First-principles data

When a H_i center in h-boron nitride in P6_3/mmc (at the measured lattice, charge 0, spin 1/2, about C3v symmetry, nucleus: B with 3 N at 1.44 to 1.45 Å, 2.43 Å from the atom with the most spin, mean of 3 alike) is calculated with DD-PBE0 on HSE06 geometries (remark: this charge is never the stable one), the isotropic hyperfine parameter a for ¹¹B is -1.26 MHz, the axial part b of the boron-11 hyperfine tensor (where A∥ = a + 2b) is 1.12 MHz, the boron-11 quadrupole coupling constant (QCC) is 3.74 MHz and the site spin magnetisation (Voronoi-cell integration) is 0.003 electrons. When a N_O center in bromellite (beryllium monoxide) is calculated with r²SCAN with HSE06 band edges (remark: this method missed its lab check), the lowest stable charge state is -1 e. We ran ωB97M-V//ωB97X-D3(BJ) on gaseous MnMe⁻ (anion of: methylmanganese) and found that its 2S+1 (ground state) is 6. We ran r²SCAN+rVV10//rev-vdW-DF2 on the reaction Ir(CH2CHCHCH2)Cp(g) → Ir(s) + 9/2 C2H2(g) + H2(g) (remark: this method missed its lab check, putting depositions too far uphill) and found that its ΔE_el for the reaction is 9.44 eV, its Gibbs free energy of reaction at 200 °C and 1 bar partial pressure of each gas is 5.39 eV, its Gibbs free energy of reaction at 300 °C and 1 bar partial pressure of each gas is 4.66 eV and its Gibbs free energy of reaction at 400 °C and 1 bar partial pressure of each gas is 3.93 eV. When the gas-phase reaction Ru(hfac)3 + H2O → Ru(OH)(hfac)2 + Hhfac (hfac: hexafluoroacetylacetonato) is calculated with r²SCAN-D4//PBE0-D3(BJ) (remark: not checked against measurements), the molar enthalpy of reaction, Δ_rH_m, at 298 K is 155.2 kJ mol⁻¹. We ran r2SCAN on Lu-doped wurtzite GaN with Lu on 16.7% of cation sites ((0001) film, biaxial strain ε = +3%, one quasi-random cation arrangement in a Ga40Lu8N48 cell) (remark: not checked against measurements) and found that its longitudinal acoustic velocity along c (open circuit) is 6.41 km s⁻¹. We ran transition-state theory on HSE06-D3(BJ)//r²SCAN+rVV10 on the reaction MoOCl4* + H2 → MoHOCl3* + HCl on amorphous Al2O3 with 7.2 OH per nm², carrying the product of MoCl5 → MoCl4* + Cl* (with one of the surface's O pulled off it and onto the Mo in the product's settled form, so that the unit has no bond to the surface) (1.11 nm² cell, gas at 10 Pa) (remark: not checked against measurements; one patch of a glass that a learned potential made; the precursor's own reaction is doubtful; the slab has a lower form) and found that its Arrhenius activation energy of the reaction from the adsorbed state at 250 °C is 1.03 eV, its log10 of the forward rate constant from the adsorbed state (s⁻¹) at 250 °C is -0.4, its base-10 logarithm of the reverse rate coefficient in s⁻¹ at 250 °C is 9.9, its E_a for desorption of the gaseous product (Arrhenius, 250 °C) is 0.42 eV, its lg(k_des/s⁻¹) for gaseous product desorption, T = 250 °C is 11.2 and its log10 γ (γ = reaction probability per collision) at 250 °C is -12.4. We ran rev-vdW-DF2 on the band of the scissor of SiH2 bonded to Si (mixed with the scissor of SiH2 bonded to Ge and Si; one mode per cell) at the reacting site after the step Si2H6(g) → Si2H5* + H* (at the two atoms of one dimer (bare Si and bare Ge)) on clean 2×1-reconstructed Si(001) surface (lateral cell size 2.4 nm²) (remark: not checked against measurements; the product may have lower forms) and found that its per-cell infrared absorption intensity for light polarized normal to the surface is 0.9 km/mol. We ran r²SCAN with semicore states on an O atom (bonded to 1 In, 1 Ga and 1 Zn at 1.82 to 2.16 Å) in low-density a-InGaZnO4 model with ρ = 5.24 g·cm⁻³ (no defects, quench #7) (remark: such values missed their lab check; a learned potential made the glass) and found that its ¹⁷O C_Q is 3.88 MHz. When CN on the (0001) surface of ruthenium precovered with 3.9 nitrogen atoms per nm² (simulation cell of 1.02 nm² in the surface plane) is calculated with rev-vdW-DF2 (remark: the search may have missed a lower arrangement of the layer), the q_Bader(ads) is -0.64 e, the adsorption-induced work function shift Δφ is 0.20 eV and the maximum harmonic vibrational wavenumber of the adsorbate is 1709 cm^-1. We ran rev-vdW-DF2 on a 3-layer stack of MoSe2 in AbA BcB CaC stacking (sites lettered from the bottom, anions in capitals, doped by two symmetric gates, carriers at 300 K, atoms held fixed) (remark: not checked against measurements; rough if the carriers fill a light pocket) and found that its Fermi-level offset E_F − E_v at a p-type sheet carrier concentration of 3×10¹³ cm⁻² is -63 meV, its Fermi-level offset E_F − E_v at a p-type sheet carrier concentration of 1×10¹³ cm⁻² is -7 meV, its Fermi-level offset E_F − E_v at a p-type sheet carrier concentration of 0.3×10¹³ cm⁻² is 33 meV, its electron chemical potential referenced to the conduction band minimum (CBM) at n_2D = 0.3×10¹³ cm⁻² is -70 meV, its electron chemical potential referenced to the conduction band minimum (CBM) at n_2D = 1×10¹³ cm⁻² is -36 meV and its electron chemical potential referenced to the conduction band minimum (CBM) at n_2D = 3×10¹³ cm⁻² is -2 meV. When the Σ59 (7-13)[11-2] symmetric tilt grain boundary in CsCl-type RuAl is calculated with PBEsol + Landauer transport (remark: the same calculation in r2SCAN missed its lab check on pure metals' clean boundaries; its magnetic state is unsure), the specific resistance (resistance × area) is 1.01 fΩ m², the mean electron reflectance is 57.4 % and the Landauer conductance per unit area is 0.5686 ×10¹⁵ S/m². We ran harmonic transition-state theory on RPBE//rev-vdW-DF2 on the reaction Ru(CH3C(CH)C(CH2)CH3)* → Ru* + CH3C(CH)C(CH2)CH3* on Ru/Si-terminated CsCl-type RuSi(110) (remark: a much lower path may exist; an earlier saddle may be higher; only an estimate, as no saddle converged) and found that its log10 of the rate constant of the forward reaction in s⁻¹ at 200 °C is -7.6, its log10 of the rate constant of the forward reaction in s⁻¹ at 300 °C is -4.1, its log10 of the rate constant of the forward reaction in s⁻¹ at 400 °C is -1.7 and its log10 of the reverse reaction rate per site in s⁻¹ at unit coverages and 300 °C is 7.6. When Al on Hf's site next to a vacancy of O in monoclinic HfO2 in P21/c (charge 0, spin 1/2, on the O site with 3 Hf at a mean 2.08 Å, about C1 symmetry) is calculated with HSE06, the total aluminum spin population is 0.07 electrons, the total hafnium spin population is 0.58 electrons and the total oxygen spin population is 0.35 electrons. When Ru/Cu(111) (single Ru adatom, 0.25 ML O) is calculated with r²SCAN+rVV10 (remark: not checked against measurements; the adatom is metastable, as it's lower once it enters or rearranges the surface; a lower route may have been missed; the added element's arrangement is assumed), the hopping barrier along the easiest diffusion direction is 1.304 eV. We ran r²SCAN+rVV10//rev-vdW-DF2 on the reaction Al(CH3CH(CH2)CH3)3Cl* → Al(CH3CH(CH2)CH3)3* + Cl* on Al/Ir-terminated IrAl(110) (remark: the same calculation in rev-vdW-DF2 missed its lab check; a bond is so stretched that an adsorbate may be little more than its pieces; the barrier may be far too high, as the path may not begin at the reactant's lowest pose; only an estimate, as no saddle converged) and found that its forward barrier E_a,fwd, referenced to the adsorbed reactant is 0.66 eV.